Calculated properties

hydroxylated α-Al2O3(0001) with 15.3 bridging OH/nm², reaction O-H* + VCl4 → O-VCl3* + HCl (first ligand exchange), lateral cell area of 1.37 nm² / RPBE//r2SCAN+rVV10 (remark: r2SCAN+rVV10 missed its lab check on barriers; other bonds change too) / activation barrier from the adsorbed state 1.51 eV / transition-state energy relative to the separated reactants 1.23 eV / reverse activation barrier measured from the adsorbed final state 1.05 eV
hydroxyl-terminated β-Ga2O3(010), 5.8 terminal OH and 5.8 bridging OH per nm², reaction O-H* + GaBr3 → O-GaBr2* + HBr (first ligand exchange), lateral cell area of 1.37 nm² / RPBE//r2SCAN+rVV10 (remark: r2SCAN+rVV10 missed its lab check on barriers; a lower path may exist; the saddle may be that of another motion) / highest minimum-to-saddle barrier 0.75 eV / transition-state energy relative to the separated reactants 0.32 eV / activation energy of the reverse reaction starting from an intermediate 0.76 eV
AlAs (110) surface, otherwise clean, reaction In(CH3)2* → InCH3* + CH3* (decomposition of an adsorbed fragment; the group's CH3 moves to a surface Al atom that is three or more bonds from its site, and its In atom bonds to a surface As atom that is two bonds from its site) at two bonded surface atoms (Al-CH3 and As-In(CH3)2), lateral cell area of 1.36 nm² / rev-vdW-DF2//r2SCAN+rVV10 (remark: r2SCAN+rVV10 missed its lab check on barriers) / activation energy barrier (Ea) 0.18 eV / reverse barrier height Eb,rev 0.16 eV
α-cristobalite SiO2(101) with 4.9 single silanols per nm², reaction O-H* + Co(MeCp)2 → O-Co(MeCp)* + MeCpH (first ligand exchange), 1.63 nm² cell / RPBE//r2SCAN+rVV10 (remark: r2SCAN+rVV10 missed its lab check on barriers; a spin crossing wasn't calculated) / activation barrier from the adsorbed state 1.19 eV / transition-state energy relative to the separated reactants 1.41 eV / activation energy of the reverse reaction starting from an intermediate 0.02 eV
amorphous SiBCN with 8% H (modelled as Si28B24N54C8H10), reaction Si-C + CH3OH → Si-OCH3 + H-C of one molecule with one Si-C bond, at one 1.82 Å bond picked for a low transition state, with the attacked Si bonded to 3 N and 1 C, and the leaving C to 1 B and 2 Si at angles of 106° and 133° to the bond / r2SCAN on r2SCAN+rVV10 geometries (remark: barely checked against measurements; the glass is a bond-switching model; other bonds change too; this glass's gap and easiest reactions may be those of defects; probably about 0.2 eV too low, to judge by coupled cluster on molecules; the attacked bond doesn't fully break) / ETS − E(lowest state of the molecule beside the bond) 0.68 eV
LiF(100), ligand transfer F* + Ga(CH3)3 → CH3* + GaF(CH3)2, which hands CH3 to a top Li atom (originally bonded to 5 F), A = 1.18 nm² per surface cell / RPBE//r2SCAN+rVV10 (remark: r2SCAN+rVV10 missed its lab check on barriers; no saddle was found; the ligand ends on another atom) / intrinsic activation energy (relative to the adsorbed reactant) 2.01 eV
amorphous HfF4, ligand transfer F* + TiCl4 → Cl* + TiFCl3, which hands Cl to a top Hf atom (originally bonded to 6 F), 1.39 nm² cell / rev-vdW-DF2//r2SCAN+rVV10 (remark: r2SCAN+rVV10 missed its lab check on barriers; a higher saddle may lie on the way; a lower path may exist; one site of one small amorphous model) / intrinsic activation energy (relative to the adsorbed reactant) 0.08 eV / transition-state energy relative to the separated reactants -0.50 eV / reverse reaction barrier with the products still adsorbed 0.02 eV
GaN(0001), with three Cl for every four top Ga atoms, etch step *GaCl2 + HCl(g) → *GaCl2-Cl + H (on 1 N), where Cl is shared with Ga and Ga (HCl splitting its H-Cl bond), 1.05 nm² cell / rev-vdW-DF2//r2SCAN+rVV10 (remark: not checked against measurements; a higher saddle may lie on the way; a lower path may exist; the polar slab has an unscreened field; the saddle covers only a later part of the step) / intrinsic activation energy (relative to the adsorbed reactant) 2.12 eV / transition-state energy relative to the separated reactants 1.94 eV / largest cumulative energy rise between any state and a later one on the reaction pathway 2.12 eV
amorphous-phase Ta2O5, reaction Ta-O + HCl → Ta-Cl + H-O of one molecule with one Ta-O bond, bond with min. ETS among those tested / r2SCAN+rVV10 (remark: barely checked against measurements; a learned potential made the glass; probably about 0.2 eV too low, to judge by coupled cluster on molecules; the search is unsure in glasses with a metal; the molecule may have easier ways to react; the attacked bond doesn't fully break; a higher saddle may lie on the way) / ETS − E(lowest state of the molecule beside the bond) 0.24 eV
amorphous-phase GeO2, reaction Ge-O + CH3OH → Ge-OCH3 + H-O of one molecule with one Ge-O bond, mean from a sample of 3 typical bonds / r2SCAN on r2SCAN+rVV10 geometries (remark: barely checked against measurements; a learned potential made the glass; probably about 0.2 eV too low, to judge by coupled cluster on molecules; at some sites the attacked bond doesn't fully break; at some sites a higher saddle may lie on the way; at some sites it includes the molecule's move from another atom, where it may react more easily) / ETS − E(lowest state of the molecule beside the bond) 1.28 eV
β-Si3N4(0001) with 6.0 NH2 and 6.0 NH per nm², reaction N-H* + BMe3 → N-BMe2* + CH4 (first ligand exchange), 1.50 nm² cell / HSE06-D3(BJ)//r2SCAN+rVV10 with a ωB97M-V cluster correction (remark: r2SCAN+rVV10 missed its lab check on barriers) / Ea (from the adsorbed state) 1.66 eV / transition-state energy relative to the separated reactants 0.77 eV / E(TS) − E(adsorbed products) 2.36 eV / overall kinetic barrier (largest E_later − E_earlier over all pairs of states, counting desorption) 1.66 eV
β-ZrF4(-111), ligand transfer F* + Ga(NMe2)3 → NMe2* + GaF(NMe2)2, which hands NMe2 to a top Zr atom (originally bonded to 6 F), 1.80 nm² cell / r2SCAN+rVV10 (remark: this method missed its lab check on barriers; a higher saddle may lie on the way; a lower path may exist) / intrinsic activation energy (relative to the adsorbed reactant) 0.81 eV / transition-state energy relative to the separated reactants -0.83 eV / reverse reaction barrier with the products still adsorbed 0.24 eV